V_As× in In3GaP3As in P3m1 (32-atom cell, μ_i = μ_i(pure element)) was studied in MS0 (remark: doubtful: it includes the strain energy of another functional's geometry), where its formation energy equals 2.31 eV.
Within SCAN+rVV10, ordered Sr0.75Ca0.25O in Pm-3m is found to have a formation energy of -3.11 eV/atom.
The (11-20) face of sodium diselenide (NaSe) in P63/mmc (thickness t = 7.0 Å) was studied in GGA-PBEsol, where its calculated smallest direct gap equals 0.743 eV.
the Sc3RhGa3Si2 (10-10) surface in P-62m (thickness t = 22.6 Å) was studied in r²SCAN, where its surface energy equals 1.37 J/m2.
Within r²SCAN, NiHfAs2 in P4/nmm is found to have a density of states within about 0.2 eV of the Fermi level of 0.466 states/eV per atom.
Ga3AlAs4 in Amm2 was studied in GGA-PBEsol, where its formation energy equals -0.34 eV/atom.
Within GGA-PBEsol, YScAgHg3 in P1 is found to have a volume of 21.8 Å³/atom.
Ag_Ta in KTO (KTaO3) in Pm-3m (1/8 substitution) was studied in r²SCAN (remark: doubtful: the moment doesn't fit the electron count, so bands are partly filled on this k-mesh), where its net spin moment of the cell equals 0.735 μB and its largest spin moment on one atom equals 0.039 μB.
the ScHfZn2 (1 1 0) surface in P4/mmm (thickness t = 9.2 Å) was studied in HSE (remark: doubtful: it includes the strain energy of another functional's geometry), where its surface energy equals 1.63 J/m2.
Within r2SCAN-L, W_Cr× in Ta4WCr in P4/mmm (calculated in a cell of 24 atoms) is found to have a density of states within about 0.4 eV of the Fermi level of 1.026 states/eV per atom.
Within GGA-PBEsol, V_F× (next to 1 Ca, 8 F, 2 La and 1 Na) in NaCaLaF6 in P3 (27-atom cell, μ_i = μ_i(pure element)) is found to have a formation energy of 6.46 eV.
Sc8Si4TeSe3 in R-3m was studied in r²SCAN, where its energy of mixing from Sc2SiTe and Sc2SiSe in the R-3m structure equals 13.28 meV/atom.